Calculated properties

- wurtzite AlN with Sc on 50% of the cation sites, with the dopants confined to every second basal plane, stress-free, Al24Sc24N48 cell: PBEsol (remark: the same calculation in r2SCAN+rVV10 missed its lab check; functionals disagree widely) electromechanical coupling coefficient k_t² 19.4 %
- NCC⁻ + CH channel of dissociative attachment to HC3N in the gas phase, parent molecule: cyanoacetylene: B2GP-PLYP-D3(BJ)//ωB97X-D3(BJ) (remark: not checked against measurements) thermochemical threshold at 0 K 6.60 eV
- single gas-phase pair of neutral Co and Ta atoms, lowest electronic state found, relative to the separated-atom limit: scalar-relativistic MP2 (remark: not checked against measurements) energy relative to the separated atoms at R = 0.3 Å 10745.1 eV, energy relative to the separated atoms at R = 0.35 Å 7104.3 eV, energy relative to the separated atoms at R = 0.4 Å 4786.3 eV, energy relative to the separated atoms at R = 0.8 Å 376.2 eV, energy relative to the separated atoms at R = 0.9 Å 211.8 eV
- reaction CuH* + H* → Cu* + H2* on Al-terminated θ-CuAl2(001): rev-vdW-DF2 (remark: this method puts whole depositions too far uphill; the surface itself rearranges) reaction energy with each species adsorbed separately 0.37 eV
- a shorted capacitor of polar (Pca21) Hf0.5Zr0.5O2 (001) between Ta-ended TaN(111) electrodes, 8 cation planes thick, ordered alloy, rock-salt TaN strained to fit the film, abrupt single-domain model, polarization counted from cubic fluorite, polarized from bottom to top, with one O vacancy in the outermost layer at the bottom interface, one per 79 Å², neutral cell: r2SCAN+rVV10 (remark: not checked against measurements; an electrode reconstructed; includes a change in the film far from the defect; includes the electrode's rearranging) uncorrected energy cost of creating a vacancy, taking O2 at 0 K as the reference state 5.10 eV
- 3C-SiC [F-43m], Fe on C's site: r2SCAN with HSE06 band edges (remark: such peaks were too low in GaN; this method missed its lab check on levels) PL peak position for radiative electron capture by the +2 charge state 0.67 eV
- amorphous In-Ga-Zn oxide (In:Ga:Zn = 2:1:1), O atom (neighbours Zn at 1.96 Å (which has 4 O), In at 2.19 Å (5 O), In at 2.20 Å (6 O), In at 2.23 Å (6 O); 2.37 Å from the defect) at interstitial H (charge 0; as H on metal; nearest metals Zn at 1.7 Å, In at 2.5 Å, Ga at 2.6 Å, In at 2.7 Å and In at 2.7 Å): HSE06 on r2SCAN geometries (remark: a learned potential made the glass; this form is never the stable one in HSE06) one-third of the trace of the ¹⁷O hyperfine tensor -30.0 MHz, ¹⁷O hyperfine principal value (smallest in magnitude) 1.0 MHz, ¹⁷O hyperfine principal value (intermediate in magnitude) 1.0 MHz, oxygen-17 principal hyperfine parameter A of largest magnitude -91.0 MHz
- rutile tin dioxide, iron substitutional on tin (Fe_Sn), charge -1, spin 5/2, about D2h symmetry, nucleus: O with 3 Sn at 2.05 to 2.07 Å, 4.67 Å from the atom with the most spin, mean of 2 alike: r2SCAN on HSE06 geometries (remark: in a test radical the isotropic part was over 25% off the all-electron value) isotropic part of the ¹⁷O hyperfine tensor -1.80 MHz, A_dip(¹⁷O) (A∥ = A_iso + 2A_dip) -0.28 MHz
- zero-bias junction of FE Hf0.5Zr0.5O2(001) (Pca2_1) with Ti-terminated TiN(111) on both sides, 8 cation planes thick, ordered alloy, rock-salt TiN strained to fit the film, abrupt single-domain model, polarization counted from cubic fluorite, with 1/2 N added for each outermost cation at its top interface, polarized toward the top interface, at the interface that the polarization points away from: r2SCAN+rVV10 (remark: not checked against measurements) interfacial separation (outermost film cations to first electrode plane) 2.77 angstrom, buckling of the interfacial electrode plane 0.16 angstrom, Bader charge summed over the near half of the electrode, per interface area 6.07 e/nm², average atoms-in-molecules (AIM) charge q(O) of the film's outermost oxygen -1.40 e, Δz_max of the film's O beyond its outermost cations 1.65 angstrom
- gaseous YFCl2⁻, doublet, anion of: dichlorofluoroyttrium: ωB97X-D3(BJ) q_Hirshfeld(Y) 0.21 e, q_Hirshfeld(F) -0.40 e, Hirshfeld charge per Cl atom -0.41 e, Y Hirshfeld spin population 0.95, F Hirshfeld spin population 0.01, Hirshfeld spin population on each Cl atom 0.02
- InGaZnO4 (amorphous, low density, 5.53 g/cm³), In atom (neighbours O at 2.06, 2.08, 2.18 and 2.25 Å; nearest metal In at 3.05 Å; 1.88 Å from the defect) at an O vacancy (charge +1; the missing O was bonded to 2 In and 1 Ga; nearest metals In at 1.9 Å, In at 2.2 Å, Ga at 2.9 Å, Ga at 3.2 Å and Zn at 3.2 Å): r2SCAN (remark: a learned potential made the glass; this form is never the stable one in HSE06) l = 0 component of the spin population in the atom's PAW augmentation sphere 0.053 electrons, α minus β p-electron population in the atom's PAW sphere 0.061 electrons, d spin density integrated over the atom's PAW sphere 0.012 electrons
- ordered In0.75Al0.25As [P-43m, cubic], interstitial boron atom (B_i), chemically ordered alloy: r2SCAN+rVV10 with HSE06 band edges (remark: a charge may not be stable; a lower state may be missing; spin-orbit coupling matters here, and is left out) ε(3+/1+) − Ev 0.03 eV, Ec − ε(3+/1+) 1.01 eV
- bare Ru(0001), reaction RuO4 → RuO3* + O* at a full inhibitor layer of (dimethylamino)trimethylsilane (bound by SiMe3(NMe2) → SiC5H14N* + ½ H2; 1.9 per nm²), less one molecule per cell,, 1.57 nm² cell: r2SCAN+rVV10 (remark: not checked against measurements) reaction energy with the products still adsorbed, referenced to the separated reactants -5.76 eV
- Y3ReB7 [Cmcm, orthorhombic], geometry optimized at the r²SCAN level, axis convention a < c < b: PBEsol + Boltzmann transport with a constant mean free path (remark: not checked against measurements) transverse orbital magnetoresistance Δρ/ρ at Bλ = 100 T nm (averaged over three axes) 3.1 %, transverse orbital magnetoresistance Δρ/ρ at Bλ = 1000 T nm (averaged over three axes) 70 %, longitudinal Lorentz-force magnetoresistance Δρ/ρ0 (three-axis mean, B × mean free path = 100 T nm) 1.6 %, longitudinal Lorentz-force magnetoresistance Δρ/ρ0 (three-axis mean, B × mean free path = 1000 T nm) 30 %
- Al(C2H5)F(ads) on NiAl(110) with Al/Ni termination: rev-vdW-DF2 net adsorbate charge (Bader partitioning of the electron density) 0.26 e, work-function difference between the surface with and without the adsorbate, one adsorbate per 0.94 nm² -0.24 eV, highest harmonic wavenumber of the adsorbate 2978 cm^-1
- amorphous SiO2 with 4.1 OH per 100 Å² of surface, reaction W(CO)6 → W(CO)5* + CO at a full inhibitor layer of (dimethylamino)trimethylsilane (bound by SiMe3(NMe2) + H* → SiC3H9* + C2H7N; 2.8 per nm²), in-plane cell area 1.45 nm², pressure of the gas 10 Pa: transition-state theory on HSE06-D3(BJ)//r2SCAN+rVV10 (remark: not checked against measurements; an unconfirmed saddle; one patch of a glass that a learned potential made; the slab has a lower form; with estimated vibrations) log10 of the net rate per site in s⁻¹ at 150 °C, ignoring competing reactions -20.4, log10 of the net rate per site in s⁻¹ at 250 °C, ignoring competing reactions -16.6, log10 of the net rate per site in s⁻¹ at 350 °C, ignoring competing reactions -14.0
- gallium arsenide, interstitial magnesium atom (Mg_i), net charge +2 e: PBEsol Mg self-force constant (same in all directions) 6.8 eV/Å²
- amorphous Ga2O3, O atom (bonded to 3 Ga; 3.23 Å from the defect) at interstitial H (charge +1; as a hydroxyl; nearest metals Ga at 2.2 Å, Ga at 2.3 Å, Ga at 2.6 Å, Ga at 2.9 Å and Ga at 2.9 Å): r2SCAN (remark: such values missed their lab check; a learned potential made the glass; includes a lasting rearrangement of the glass) ¹⁷O C_Q 6.21 MHz, EFG tensor asymmetry 0.12
- aqueous oxidation of the Si-H bond of Si-H at a corner of a ten-atom cage cut from silicon and capped with H, as on a (111) face (a cluster model of silicon) by HO2⁻, multistep oxidation in 1 M etchant with 3 extra explicit solvent waters: ωB97M-V/C-PCM//B3LYP-D4 (remark: this method missed its lab check; probably too high, as this functional overestimates saddles with a long O-O bond) relative free energy ΔG of transition state 2 (H–O formation with rupture of Si–H and O–O) at 25 °C with the separated reactants taken as zero 85.1 kJ mol⁻¹
- gas-phase reaction e + PO2(OH) → OH⁺ + PO2 + 2e: PBE0-D3(BJ)//ωB97X-D3(BJ) (remark: not checked against measurements) thermochemical threshold at 0 K 17.38 eV
- Zr-doped β-Ga2O3 (C2/m, 2.5% of Ga sites substituted, 9.5×10²⁰ cm⁻³), neutral impurity under periodic boundary conditions, site surrounded by 6 O, cell held at the undoped r2SCAN lattice, without spin-orbit coupling: HSE06 on r2SCAN geometries (remark: not checked against measurements) EF relative to the CB edge 1.041 eV
- the gas-phase dissociative electron attachment e⁻ + CoCl(tmeda) → Co(tmeda)⁻ (as loosely held pieces) + Cl, tmeda: tetramethylethylenediamine: ωB97M-V//ωB97X-D3(BJ) (remark: not checked against measurements) thermochemical threshold at 0 K 5.05 eV
- ZnO in the NaCl (B1) structure containing 50% magnesium on the metal sites, fully relaxed, single Zn24Mg24O48 SQS: PBEsol (remark: the same calculation in r2SCAN+rVV10 missed its lab check) E − Ewz -12.1 meV per formula unit
- amorphous In-Ga oxide (In:Ga = 2:1), O atom (bonded to 2 In and 2 Ga; 3.67 Å from the defect) at an O vacancy holding two H (charge +2; as one H on metal and a hydroxyl; the missing O was bonded to 3 In and 1 Ga; nearest metals In at 2.1 Å, Ga at 2.1 Å, In at 2.4 Å, In at 2.6 Å and In at 3.3 Å): LAK on r2SCAN geometries (remark: such values missed their lab check; a learned potential made the glass) ¹⁷O C_Q -1.66 MHz